DFT results

Formula, Space group, Theory, r2SCAN high-frequency relative permittivity
CsRbMgGeTe4, I222, r2SCAN, 5.76
Sc₂AcTmO₆, No. 26, r2SCAN, 4.43
Al₂ZnGeN₄, No. 111, r2SCAN, 4.89
NbScMg₂O₆, No. 146, r2SCAN, 4.20
AZTS, No. 82, r2SCAN, 6.76
NbO₂I, No. 40, r2SCAN, 6.29
Ti₂AgLaO₆, No. 155, r2SCAN, 6.64
MoWSe₃S, No. 156, r2SCAN, 12.43
InSiSe3, P-31m, r2SCAN, 7.69
WMoSe4, P-6m2, r2SCAN, 12.65
PbTi2GeO6, R3, r2SCAN, 5.50
Sr2PaP3, Immm, r2SCAN, 10.71
V₂PbSrLi₂O₈, No. 7, r2SCAN, 3.65
PbCa₂S₃, No. 63, r2SCAN, 7.13
SnHgCs₂Te₄, No. 70, r2SCAN, 6.50
TlNbO2F2, Amm2, r2SCAN, 3.89
ordered BiBr₂.₅Cl₀.₅, No. 6, r2SCAN, 5.78
ordered Cd₀.₅Zn₀.₅S, No. 122, r2SCAN, 5.49
Ge3SiO8, Immm, r2SCAN, 3.80
monoclinic bismuth sesquioxide, -, r2SCAN, 6.10
AlGaHgSiAs₄, No. 82, r2SCAN, 12.12
Al₂HgTe₄, No. 7, r2SCAN, 8.12
Al₃AgTl₂Si₃O₁₂, No. 173, r2SCAN, 2.99
PtGeS, No. 29, r2SCAN, 15.80
MoZrPbO₆, No. 160, r2SCAN, 5.44
V₂Hg₃O₆, No. 12, r2SCAN, 5.58
Be₂CuBSe₄, No. 121, r2SCAN, 6.96
InZnCdSbTe₂, No. 9, r2SCAN, 9.64
Ga3Mo2S7, P-6, r2SCAN, 7.95
In2SeS, Cc, r2SCAN, 9.17
NbTeI, R3m, r2SCAN, 13.06
Li2MgNb4O8, P2/m, r2SCAN, 8.16